Calculated properties

* CuAgHgI4 in I-4: r2SCAN m_e* 0.27 m_e
* Na2Ga2Se3Te in C2: HSE06 mean distance between the sodium site and the 4 closest atoms 2.961 Å
* Zn4SSe2Te in R3m: r2SCAN+SOC N(E) within ~0.2 eV of E_F 0.164 states/eV per atom
* RuNi3Al4 in Im-3m: PET-OMat-S (machine-learned potential) longitudinal wave velocity of the polycrystalline aggregate 6.571 km s⁻¹, polycrystalline shear wave velocity 3.517 km s⁻¹, elastic-constant Debye temperature T_D 504.7 K